Calculated properties

formula  space group  theory  shear modulus [GPa]  Young's modulus [GPa]
PbSc2Se4  Pnma, no. 62  r2SCAN+rVV10  32  83
BaGe  P21/c  DFT (r2SCAN)  14  36
Ga2S3  I-4  r2SCAN+rVV10  26  64
Co2GeSi3  R-3m, no. 166  DFT (r2SCAN)  67  177
Sr3MoO6  P1  DFT (r2SCAN)  44  115
PdV2O6  C2/c, no. 15  r2SCAN+U+rVV10  21  56
NbO-type rhenium mononitride  -  DFT (r2SCAN)  201  516
Ca2LaPI4  P3m1  DFT (r2SCAN)  8  20
Rh4GaGeAs2  Pm, no. 6  r2SCAN+rVV10  78  205
Ni12GeSb3  P4/mmm, no. 123  DFT (r2SCAN)  61  165
Sm3AlO6  P21/c, no. 14  r2SCAN+rVV10  73  191
CeTh3O8  Pm-3m, no. 221  DFT (r2SCAN)  88  229
VReFeSi  F-43m, no. 216  DFT (r2SCAN)  137  354
Li2BiNbO6  R3  DFT (r2SCAN)  83  203
Hf5Ge3Si2O20  I-4, no. 82  DFT (r2SCAN)  107  281
V6Rh27Cd17Zn12Ge  Fmm2, no. 42  DFT (r2SCAN)  42  113
CuTcO4  Fd-3m, no. 227  r2SCAN+U+rVV10  12  34
Li3La3W2O12  Ia-3d, no. 230  DFT (r2SCAN)  67  171
In3RhO6  Ia-3, no. 206  DFT (r2SCAN)  69  184
Mg27Te23S4  F-43m, no. 216  r2SCAN+rVV10  14  37
Sc4Te5Se  C2/m, no. 12  r2SCAN+rVV10  26  64
Fe3B4  Immm, no. 71  DFT (r2SCAN)  163  405
Mg2Ti3Pd19Au4  C2/m  DFT (r2SCAN)  61  164
HfRuIrIn  P63mc, no. 186  DFT (r2SCAN)  51  140
Ni7Nb16VO48  C2, no. 5  r2SCAN+U  75  197
Ru9Rh6PdAu8  P31m  DFT (r2SCAN)  60  164
HfCoP  Pnma  r2SCAN+rVV10  135  338
Na2Mo3Se4  P-1, no. 2  DFT (r2SCAN)  26  65
In4Se3S3  I-4m2, no. 119  r2SCAN+rVV10  17  46
Ba10Bi4O3  I4/mmm, no. 139  r2SCAN+rVV10  21  53
LiMgB3C3  R-3c, no. 167  DFT (r2SCAN)  110  268
Ba2MoO5  Pna21, no. 33  DFT (r2SCAN)  38  96